Simulation summary

We ran harmonic transition-state theory on optB88-vdW//rev-vdW-DF2 on loss of one H atom from adsorbed CH2OH to the surface, forming HCHO* and H*, on Si-terminated TiSi2 (C54) (111) (remark: the same calculation in rev-vdW-DF2 missed its lab check on barriers) and found that its lg(k_fwd/s⁻¹) at 200 °C is 6.6, its lg(k_fwd/s⁻¹) at 300 °C is 7.5, its lg(k_fwd/s⁻¹) at 400 °C is 8.2 and its 300 °C reverse rate constant per site at unit coverages, log10(k/s⁻¹) is 1.9.
We ran harmonic transition-state theory on RPBE//rev-vdW-DF2 on on Ru(0001), the step SiH2OC(CH3)(CHC(CH3)(O))(a) → acac(a) + SiH2(a) (acac: acetylacetonate) and found that its lg(k_fwd/s⁻¹) at 200 °C is 9.1, its lg(k_fwd/s⁻¹) at 300 °C is 10.0, its lg(k_fwd/s⁻¹) at 400 °C is 10.6 and its 300 °C reverse rate constant per site at unit coverages, log10(k/s⁻¹) is 8.7.
When the reaction Ni(CO)4* → Ni(CO)3* + CO* on Al/Ni-terminated NiAl(110) precovered with 3.2 CH3 per nm² (supercell area of 0.94 nm²) is calculated with harmonic transition-state theory on rev-vdW-DF2 (remark: this method missed its lab check on clean surfaces' barriers; it may split as it lands; may be too fast, as any rise to the separated fragments isn't counted), the lg(k_fwd/s⁻¹) at 200 °C is 11.6, the lg(k_fwd/s⁻¹) at 300 °C is 11.8 and the lg(k_fwd/s⁻¹) at 400 °C is 11.9.
When the reaction MoO2(NH3)Br2* → MoO2Br2* + NH3* on Mo/N-terminated β-Mo2N(001) is calculated with harmonic transition-state theory on r2SCAN+rVV10//rev-vdW-DF2 (remark: the same calculation in rev-vdW-DF2 missed its lab check on barriers), the lg(k_fwd/s⁻¹) at 200 °C is 4.0, the lg(k_fwd/s⁻¹) at 300 °C is 5.7 and the lg(k_fwd/s⁻¹) at 400 °C is 7.0.